Compound & Space group & Case & Theory & Strain normal to the plane (at 24% biaxial strain) [%] & Strain normal to the plane (at 26% biaxial strain) [%] \\
\hline
cubic indium arsenide & No. 216 & under equibiaxial tensile strain in the (111) plane, relaxed along the normal & r²SCAN & -9.8 & -10.6 \\